{"compound": "the gas-phase protolysis Ni(CH2CHCH2)Cp + HI → NiCpI + CH3CHCH2", "method": "ωB97X-D3(BJ)", "length of the newly formed Ni–I bond in the first product [Å]": 2.40, "MBO of the newly formed Ni–I bond in product 1": 1.12, "q_Ni (Hirshfeld, product 1) [e]": 0.20, "length of the new hydrogen–carbon bond in the second reaction product [Å]": 1.10, "Mayer bond index for the H-C bond formed in the second product": 0.96}
{"compound": "gas-phase protolysis Ni(tmeda)Cl2 + HI → Ni(tmeda)ClI + HCl", "system": "tmeda: tetramethylethylenediamine", "method": "ωB97X-D3(BJ)", "length of the newly formed Ni–I bond in the first product [Å]": 2.52, "MBO of the newly formed Ni–I bond in product 1": 0.90, "q_Ni (Hirshfeld, product 1) [e]": 0.24, "length of the new hydrogen–chlorine bond in the second reaction product [Å]": 1.28, "Mayer bond index for the H-Cl bond formed in the second product": 0.99}